DFT results

formula, case, theory, remark, result
amorphous HfO2 with 6.7 OH per nm², "reaction [C2H5S]* + HfCp(NMe2)3 → NMe2* + [C2H5S]Hf(C5H5)(NMe2)2 (HfCp(NMe2)3 = (cyclopentadienyl)tris(dimethylamido)hafnium) at a full inhibitor layer of ethanethiol (bound by EtSH + OH* → C2H5S* + H2O; 3.3 per nm²), less one molecule per cell,, 1.19 nm² cell", r²SCAN+rVV10, "not checked against measurements; a lower path may exist; from a constrained structure, not a true saddle; one patch of a glass that a learned potential made; the products lie above the transition state", apparent barrier (transition state vs. separated reactants) -0.21 eV
amorphous Al2O3 with 7.2 OH/nm², "reaction O-H* + MoF6 → O-MoF5* + HF at a full inhibitor layer of butylphosphonic acid (bound by BuPO3H2 + OH* → PC4H10O3* + H2O; 5.4 per nm²), less one molecule per cell,, 1.11 nm² supercell", optB88-vdW//r²SCAN+rVV10, not checked against measurements; one patch of a glass that a learned potential made; the reference layer relaxed to a lower form; the slab has a lower form, "apparent barrier (transition state vs. separated reactants) 0.23 eV; ΔE‡ (from the adsorbed state) 1.12 eV; ΔE‡ shift of the TS level by the inhibitor (inhibited − uninhibited, best site on each) 1.16 eV; E(adsorbed products) − E(separated reactants) -0.79 eV; energy of the separated products relative to the separated reactants -0.38 eV"
bare ruthenium(0001), "reaction HfCl4 → HfCl3* + Cl* at a full inhibitor layer of HCOOH (bound by HCOOH → CHO2* + ½ H2; 7.6 per nm²), less one molecule per cell,, 1.57 nm² supercell", r²SCAN+rVV10, "not checked against measurements; a lower path may exist; from a constrained structure, not a true saddle; the inhibitors move aside, over an unknown barrier; the top may be a constrained point on the way into the layer", "apparent barrier (transition state vs. separated reactants) -0.10 eV; ΔE‡ shift of the TS level by the inhibitor (inhibited − uninhibited, best site on each) 2.72 eV"
bare TiN(100), "reaction Mo(PhEt)2 → Mo(PhEt)* + PhEt* (Mo(PhEt)2 = bis(ethylbenzene)molybdenum) at a full inhibitor layer of butylphosphonic acid (bound by BuPO3H2 → PC4H10O3* + ½ H2; 5.6 per nm²), less one molecule per cell,, 1.78 nm² cell", optB88-vdW//r²SCAN+rVV10, "not checked against measurements; a structure isn't fully relaxed; a surface atom is drawn up, over an unknown barrier; its electronic state is in doubt; the top may be a constrained point on the way into the layer", "apparent barrier (transition state vs. separated reactants) 7.54 eV; ΔE‡ shift of the TS level by the inhibitor (inhibited − uninhibited, best site on each) 7.70 eV"